Computed values

| compound | space group | system | method | remark | result |
|---|---|---|---|---|---|
| cubic NbC | - | -1.2% uniaxial strain along [110] | DFT-PBE | - | mean density of states in a window of roughly ±0.2 eV centred on EF 0.360 states/eV per atom; mean carrier speed at the Fermi energy 8.080 10⁵ m/s; orientationally averaged unscreened plasma frequency 7.571 eV; (ρλ)_avg over directions 7.068 10⁻¹⁶ Ω m² |
| AlB2-type NbB2 | P6/mmm, hexagonal | at 4 GPa | DFT-PBE | - | mean density of states in a window of roughly ±0.2 eV centred on EF 0.346 states/eV per atom; mean carrier speed at the Fermi energy 8.157 10⁵ m/s |
| diamond-cubic Ge | Fd-3m, cubic | -0.75% biaxial strain in the (001) plane | DFT-PBE | doubtful | mean density of states in a window of roughly ±0.2 eV centred on EF 0.025 states/eV per atom |
| CaZn2Sb2 | P-3m1, trigonal | - | revTPSS | - | mean density of states in a window of roughly ±0.2 eV centred on EF 0.035 states/eV per atom |
| CaC2-type YC2 | - | at 6 GPa | DFT-PBE | - | mean density of states in a window of roughly ±0.2 eV centred on EF 0.251 states/eV per atom; mean carrier speed at the Fermi energy 9.506 10⁵ m/s |
| IrO2 | P42/mnm, tetragonal | -2.4% biaxial strain in the (001) plane | DFT (LDA) | - | mean density of states in a window of roughly ±0.2 eV centred on EF 0.440 states/eV per atom |
| CdO | Fm-3m, cubic | at 2 GPa | DFT-PBE | doubtful | mean density of states in a window of roughly ±0.2 eV centred on EF 0.043 states/eV per atom |
| TiMo2 | I4/mmm | - | DFT-PBE | - | mean density of states in a window of roughly ±0.2 eV centred on EF 0.805 states/eV per atom; mean carrier speed at the Fermi energy 4.725 10⁵ m/s; orientationally averaged unscreened plasma frequency 6.118 eV; ωp (basal plane) 6.827 eV; ωp ∥ c 4.369 eV; (ρλ)_avg over directions 7.631 10⁻¹⁶ Ω m² |
| AlB2-type TaB2 | P6/mmm | at 8 GPa | DFT-r2SCAN | - | mean density of states in a window of roughly ±0.2 eV centred on EF 0.306 states/eV per atom; mean carrier speed at the Fermi energy 9.356 10⁵ m/s; orientationally averaged unscreened plasma frequency 9.572 eV; ωp (basal plane) 9.410 eV; ωp ∥ c 9.887 eV; (ρλ)_avg over directions 5.584 10⁻¹⁶ Ω m² |
| α-Ta2C | P-3m1 | -3.6% biaxial strain in the (0001) plane, other dimensions held | DFT-PBEsol | - | mean density of states in a window of roughly ±0.2 eV centred on EF 0.226 states/eV per atom; orientationally averaged unscreened plasma frequency 3.771 eV; ωp (basal plane) 3.749 eV; ωp ∥ c 3.814 eV; (ρλ)_avg over directions 21.91 10⁻¹⁶ Ω m²; ρλ perpendicular to the c-axis 21.97 10⁻¹⁶ Ω m² |
| NiAgRu2 | P4/mmm, tetragonal | - | DFT-r2SCAN | - | mean density of states in a window of roughly ±0.2 eV centred on EF 1.206 states/eV per atom; mean carrier speed at the Fermi energy 3.377 10⁵ m/s; Voigt–Reuss–Hill shear modulus 79.60 GPa; Young's modulus (Voigt–Reuss–Hill average) 214.0 GPa; C11 330.4 GPa; C12 209.8 GPa |
| TaWMoC2 | R3m | - | r2SCAN+SOC | - | mean density of states in a window of roughly ±0.2 eV centred on EF 0.500 states/eV per atom |
| CsAu2 | P6/mmm, hexagonal | - | DFT-PBEsol | - | mean density of states in a window of roughly ±0.2 eV centred on EF 0.215 states/eV per atom; orientationally averaged unscreened plasma frequency 3.890 eV; ωp (basal plane) 4.680 eV; ωp ∥ c 1.259 eV; (ρλ)_avg over directions 29.87 10⁻¹⁶ Ω m²; ρλ perpendicular to the c-axis 20.87 10⁻¹⁶ Ω m² |
| Hf2CuAl | I4/mmm | on the lattice of Ti2CuAl | DFT-r2SCAN | - | mean density of states in a window of roughly ±0.2 eV centred on EF 0.742 states/eV per atom; mean carrier speed at the Fermi energy 5.083 10⁵ m/s; orientationally averaged unscreened plasma frequency 6.301 eV; ωp (basal plane) 6.952 eV; ωp ∥ c 4.741 eV; (ρλ)_avg over directions 7.223 10⁻¹⁶ Ω m² |
| NiAl | P-6m2, hexagonal | - | DFT-PBE | - | mean density of states in a window of roughly ±0.2 eV centred on EF 0.393 states/eV per atom; mean carrier speed at the Fermi energy 6.146 10⁵ m/s; orientationally averaged unscreened plasma frequency 6.081 eV; ωp (basal plane) 4.782 eV; ωp ∥ c 8.075 eV; (ρλ)_avg over directions 10.22 10⁻¹⁶ Ω m² |
| hexagonal PdTe | - | +1.5% biaxial strain in the (0001) plane, other dimensions held | DFT-r2SCAN | - | mean density of states in a window of roughly ±0.2 eV centred on EF 0.516 states/eV per atom; mean carrier speed at the Fermi energy 5.706 10⁵ m/s; orientationally averaged unscreened plasma frequency 5.609 eV; ωp (basal plane) 5.097 eV; ωp ∥ c 6.513 eV; (ρλ)_avg over directions 10.36 10⁻¹⁶ Ω m² |